Simulation summary

crystal & space group & system & functional & remark & result \\
\hline
zinc-blende indium phosphide & - & defect pair of nitrogen replacing phosphorus and a phosphorus vacancy, charge 0, spin 1/2, about C1 symmetry, nucleus: N with 4 In at 2.22 to 2.25 Å, part of the defect, 2.25 Å from the atom with the most spin & PBEsol on HSE06 geometries & this charge is never the stable one & isotropic ¹⁴N hyperfine coupling a 48.0 MHz; axial ¹⁴N hyperfine coupling b (A∥ = a + 2b) 2.84 MHz; quadrupole coupling eQVzz/h of ¹⁴N -0.41 MHz; net spin on the atom (in its Voronoi cell) 0.087 electrons \\
monoclinic zirconium dioxide & - & defect pair of gallium replacing zirconium and yttrium replacing zirconium, charge -2, atom: Ga with 6 O at 1.91 to 2.18 Å, part of the defect & r2SCAN & - & Bader charge of Ga (ground state) 1.99 e \\
missing O atom with added F near the SiO$_{2}$/Si(001) interface (model 3) & - & located in Si, interface 1 at a distance of 0.3 Å & TASK & one site in one model; shallow levels aren't counted & stable charge with the Fermi level at the VBM of Si 1 e; stable charge with the Fermi level at the CBM of Si -1 e \\
3C-SiC (F-43m) with Mg on 3.12% of the Si sites (1.5×10²¹ cm⁻³) & - & periodic array of neutral dopants, at the undoped r2SCAN lattice, no spin-orbit coupling & LAK on r2SCAN geometries & not checked against measurements; its carriers are neither clearly free nor bound; the valence band edge is ill-defined & calculated mean energy of the second-lowest minority-spin impurity band in the gap (above the valence band edge) 0.55 eV; calculated bottom of the second-lowest minority-spin impurity band in the gap (above the valence band edge) 0.49 eV; calculated top of the second-lowest minority-spin impurity band in the gap (above the valence band edge) 0.62 eV; filling of the second-lowest minority-spin impurity band in the gap 3 %; share on Mg of the second-lowest minority-spin impurity band in the gap 5 %; share on Mg's neighbors of the second-lowest minority-spin impurity band in the gap 44 % \\
fluorinated (001) surface of monoclinic HfO$_{2}$ with a bridging F coverage of 7.6 nm⁻² & - & C atom (bonded to H and 2 C) of intact adsorbed hexafluoroacetylacetone (enol), at a coverage of 0.95/nm² & PBEsol ΔSCF on r2SCAN+rVV10 geometries & not checked against measurements; one of several forms of this termination; the surface is metastable, as it has a lower form; at best metastable, as a reacted form is lower & core-level C 1s binding-energy shift (relative to C bonded to H and 2 C in gaseous Hhfac) -1.73 eV \\
4H-silicon carbide & - & defect pair of aluminum replacing silicon and a silicon vacancy, on a hexagonal Si lattice site and a quasi-cubic Si lattice site, respectively, total spin moment 3 μB in the -2 charge state and 2 μB in the -3 charge state & HSE06 & the spin is unsure; the pair isn't bound at some charges & transition level above valence band (-2/-3) 2.72 eV; transition level below conduction band (-2/-3) 0.42 eV \\
Fe substituting for Mo next to O substituting for S in free-standing single-layer 2H-MoS$_{2}$ & - & - & HSE06 & such sites, shapes and spins missed their lab check & distance from the O atom to its nearest neighbour, Mo (charge 0) 2.00 Å; Bader charge of the O atom (charge 0) -1.09 e; distance from the Fe atom to its nearest neighbour, O (charge -1) 2.09 Å; Bader charge of the Fe atom (charge -1) 1.25 e; distance from the O atom to its nearest neighbour, Mo (charge -1) 2.00 Å; Bader charge of the O atom (charge -1) -1.10 e \\
HBr adsorption on AlN(0001) with F coverage of three quarters relative to the top Al atoms & - & 1.00 intact molecules per nm² & ωB97M-V//r2SCAN+rVV10 & not checked against measurements; the slab has an unscreened polarization field; at best metastable, as a reacted form is lower in r2SCAN+rVV10; a bond of the surface opens & adsorption energy (negative if bound) -0.92 eV \\
amorphous oxide of In and Zn in the atomic ratio 1:5 & - & Zn atom (bonded to 4 O; 3.08 Å from the defect) at interstitial H (charge +1; as a hydroxyl; nearest metals Zn at 2.2 Å, Zn at 2.4 Å, Zn at 2.5 Å, Zn at 2.6 Å and Zn at 3.0 Å) & r2SCAN & such values missed their lab check; a learned potential made the glass; includes a lasting rearrangement of the glass & quadrupole coupling C_Q of ⁶⁷Zn 23.1 MHz; field-gradient asymmetry η 0.76 \\
β-Ga2O3 & C2/m & Ti on Ga's site next to Zn on Ga's site, charge +1, spin 1/2, on the Ga site with 4 O at a mean 1.84 Å and the Ga site with 6 O at a mean 2.00 Å, about C1 symmetry, nucleus: Ga with 4 O at 1.83 to 1.87 Å, 3.29 Å from the atom with the most spin & DD-PBE0 on HSE06 geometries & the isotropic part lacks core polarization & isotropic ⁶⁹Ga hyperfine coupling a -25.7 MHz; axial ⁶⁹Ga hyperfine coupling b (A∥ = a + 2b) 0.47 MHz \\
amorphous In-Ga-Zn-O (In:Ga:Zn = 1:4:1) & - & O atom (neighbours Ga at 1.81 Å (which has 4 O), Zn at 1.88 Å (4 O), Zn at 2.05 Å (4 O); 2.63 Å from the defect) at an O vacancy (charge +2; the missing O was bonded to 2 In and 1 Ga; nearest metals In at 2.3 Å, Ga at 2.7 Å, In at 2.8 Å, Ga at 3.1 Å and Ga at 3.3 Å) & r2SCAN & not checked against measurements; a learned potential made the glass; without the cell's charged background, about 0.2 eV higher per unit of positive charge; with the core hole its sign may differ & initial-state O 1s binding-energy shift (relative to its element's mean in the defect-free film) -0.43 eV; initial-state O 1s binding-energy shift (relative to the same atom without the defect) -0.61 eV \\
Zn–O bond scission in Zn(OH)(H$_{2}$O)$_{2}$–OZn(OH)(H$_{2}$O)$_{2}$ by the HF$_{2}$⁻ ion in water (cluster model of In-, Ga-, Zn- or Sn-based oxides like IGZO or ITO) & - & 1 M etchant, 3 extra explicit solvent waters, competing path to the lowest found, bond from metal to incoming group forms first & LC-ωPBE-D3(BJ)/SMD//B3LYP-D4 & this method missed its lab check; the metal has fewer neighbors than in many solids, so may react far more easily than its film; the metal may hold too few waters; ωB97M-V's barriers on metals are below measured ones; forms with a further bridge, which can be much lower, were left out & Gibbs energy barrier at 25 °C (largest rise from the reactants or any minimum reached first) 44.1 kJ/mol \\